Formula; Space group; Case; Theory; Remark; Result
Mg3Y3Pt2Al; P-62m, #189; (10-10) surface, 12.9-Å-thick slab; PBEsol; doubtful; density of states within about 0.2 eV of the Fermi energy 0.774 states/eV per atom
Zr2PdH2; I4/mmm, #139; -; PBEsol+DMFT; -; "largest persistent d-electron local moment in the paramagnet 0.021 μ_B; maximum short-time (τ = 0) d-shell moment 0.807 μ_B; QP mass enhancement 1.006"
γ-Li3PS4; -; Cl_S defect (site 1 of 3), 1 out of 16; HSE06; -; "a-axis length 7.686 Å; b lattice parameter 6.755 Å; cell parameter along the c axis 6.175 Å; volume change per atom 1.880 %"
Sc3Cu2Al7; C2/m; Sn substituting for Al (6-fold site), 1 in 21; r2SCAN; -; "a-axis length 9.216 Å; b lattice parameter 5.321 Å; cell parameter along the c axis 8.850 Å; average distance from the dopant site to its 6 nearest neighbors 2.764 Å; volume change per atom 1.210 %"
Ca2SCl2; R-3m, #166; -; HSE06+D3; -; volume 26 Å³/atom
Mo3Pd13; Amm2, #38; -; rev-vdW-DF2; -; density of states within about 0.4 eV of the Fermi energy 0.928 states/eV per atom
FrRb2TaTe4; I-42m, #121; -; PET-MAD-S 1.6+D3(BJ) (machine-learned potential); -; volume 44 Å³/atom
Cs2MnF2Cl4; I4/mmm, #139; (100) surface, 6.9-Å-thick slab; PBEsol; -; maximum atom-resolved spin moment 2.514 μ_B
W2MoS4Te2; Cm, #8; isolated sheet, number of layers: 1; r2SCAN+rVV10; -; hole effective mass m_h* harmonically averaged over directions 5.554 m0
MgY2Ag; P4/mmm, #123; -; OFR2; -; "density of states within about 0.2 eV of the Fermi energy 1.011 states/eV per atom; average band velocity magnitude at E_F 2.990 10⁵ m/s"
Mg2Cd2HgSeTe4; Cm; -; PBEsol; -; volume 33 Å³/atom
FeCo5Al6; Cmmm, #65; (010) surface, 6.0-Å-thick slab; WC; -; magnetization M 0.3 μ_B/atom
CoPt4Ni3Si4; Pm, #6; -; HSE06; -; density of states within about 0.4 eV of the Fermi energy 0.181 states/eV per atom
BeZn4S5; R3m, #160; (11-20) surface, 5.6-Å-thick slab; r2SCAN; -; computed bandgap energy 2.9 eV
ordered Cd0.75Hg0.25S0.5Se0.5; R3m, #160; (11-20) surface, 4.2-Å-thick slab; LDA; -; ionization potential (IP) 5.9 eV
Tl2Pd3Se4; Fmmm; In substituting for Tl, 1 in 8; optPBE-vdW; -; computed highest occupied to lowest unoccupied eigenvalue gap 0.086 eV
Sr3RhN3; P6_3/m, #176; Co_Rh defect, 1 out of 4; PBEsol; -; "density of states within about 0.4 eV of the Fermi energy 0.623 states/eV per atom; spin polarization P close to the Fermi level -8.20 %; total spin magnetic moment of the cell 2.33 μ_B; maximum atom-resolved spin moment 0.899 μ_B"
Zr3Nb2N5; C2/m, #12; (100) surface, 18.4-Å-thick slab; PBEsol; -; E_surf 2.7 J m⁻²
Cd2Zn3S5; Cm; (010) surface, 5.8 Å film; WC; -; ionization potential (IP) 6.0 eV
ordered Cd0.5Hg0.5S0.5Se0.5; P3m1, #156; I_S defect (next to 4 Cd), 1 out of 9; r2SCAN+rVV10; -; ΔE_sub 0.8 eV
KAgSe; P4/nmm, #129; (100) surface, 4.4-Å-thick slab; HSEsol; -; computed direct band gap 1.352 eV
MgCu2O3; Pmmn, #59; -; LDA; -; density of states within about 0.4 eV of the Fermi energy 0.360 states/eV per atom
orthorhombic perovskite ZnGeO3; -; P_Zn defect, 1 out of 8; HSE06; -; "computed widest DOS gap near the Fermi level E_F 1.705 eV; computed highest occupied to lowest unoccupied eigenvalue gap 0.000 eV"
ZrTa5Mo6; C2/m, #12; -; PBEsol; doubtful: it relaxed to a cell whose proportions differ from the given one's by over 8%; density of states within about 0.4 eV of the Fermi energy 0.890 states/eV per atom